Formula  Space group  System  Functional  Coherence fraction κC/κL at 300 K (MLIP, BTE) [%]  Fractional four-phonon scattering rate Γ4/Γ_tot of heat-carrying phonons at 300 K from the Boltzmann transport equation (BTE) using an ML interatomic potential [%]  Thermal-conductivity-weighted median phonon mean free path at 300 K from the BTE with a machine-learning interatomic potential [nm]  Phonon thermal conductivity along a at 300 K from the BTE with MLIP force constants [W/(m K)]  b-axis lattice thermal conductivity at 300 K (machine-learned interatomic potential, phonon BTE) [W/(m K)]  c-axis phonon thermal conductivity κph at T = 300 K (Boltzmann transport equation, MLFF) [W/(m K)]  observed
Y5Bi2O6F9  Pc, monoclinic  temperature: 300  Boltzmann equation in PET-MAD, on a structure that the potential relaxed and DFT didn't  51.00  7.0  7.5  1.24  1.14  1.81  -
Zn3BeSe4  P-4m2, tetragonal  temperature: 300  Boltzmann equation in PET-MAD, on a structure that the potential relaxed and DFT didn't  0.55  9.8  176.0  17.12  17.12  14.15  -
Mg3Cd3Sb4  Pa-3, cubic  temperature: 300  Boltzmann equation in PET-MAD, on a structure that the potential relaxed and DFT didn't  37.93  11.8  48.0  0.55  0.55  0.55  -
NaNi3CoO8  R-3m, rhombohedral  temperature: 300  Boltzmann equation in PET-MAD, on a structure that the potential relaxed and DFT didn't  1.22  3.5  71.7  27.36  27.36  22.57  -
KNbO2  P63/mmc, hexagonal  temperature: 300  Boltzmann equation in PET-MAD, on a structure that the potential relaxed and DFT didn't  0.51  11.5  35.5  38.44  38.44  9.39  -
KZnGa3P4  P3m1, trigonal  temperature: 300  Boltzmann equation in PET-MAD, on a structure that the potential relaxed and DFT didn't  0.84  9.8  45.0  15.35  15.35  2.55  -
PbHfO4  Cmmm, orthorhombic  temperature: 300  Boltzmann equation in PET-MAD, on a structure that the potential relaxed and DFT didn't  1.33  5.1  40.5  17.98  15.16  25.15  -
CuBe3BS5  P1, triclinic  temperature: 300  Boltzmann equation in PET-MAD, on a structure that the potential relaxed and DFT didn't  1.15  6.2  198.1  15.66  15.45  16.82  -
BeSi2O5  Aem2, orthorhombic  temperature: 300  Boltzmann equation in PET-MAD, on a structure that the potential relaxed and DFT didn't  4.75  23.6  35.4  7.76  11.25  11.98  -
BaPbLa2Ga2O8  P21  temperature: 300  Boltzmann equation in PET-MAD, on a structure that the potential relaxed and DFT didn't  32.82  8.2  15.2  1.32  1.21  1.52  -
BaZn2Ga2P4  P4/m  temperature: 300  Boltzmann equation in PET-MAD, on a structure that the potential relaxed and DFT didn't  24.28  12.8  3.1  0.58  0.58  1.77  -
ZnIn2GeN4  Pmn21  temperature: 300, grain: 20  Boltzmann equation in PET-MAD, on a structure that the potential relaxed and DFT didn't  0.37  3.9  263.6  32.61  34.91  36.22  -
MgGa2O4  Fd-3m, cubic  temperature: 300  Boltzmann equation in PET-MAD, on a structure that the potential relaxed and DFT didn't  4.47  3.0  104.1  20.77  20.77  20.77  thermal conductivity = 16.26 W/(m K) (spinel, single crystal, 298 K)
BeSO4  I-4, tetragonal  temperature: 300  Boltzmann equation in PET-MAD, on a structure that the potential relaxed and DFT didn't  0.98  25.0  21.6  15.52  15.52  13.28  -
Cs2Zn3Te4  Ibam, orthorhombic  temperature: 300  Boltzmann equation in PET-MAD, on a structure that the potential relaxed and DFT didn't  18.42  15.3  10.1  0.82  0.77  0.49  -
NaCuO2  Cmcm, orthorhombic  temperature: 300  Boltzmann equation in PET-MAD, on a structure that the potential relaxed and DFT didn't  4.00  16.0  9.8  3.87  4.25  18.33  -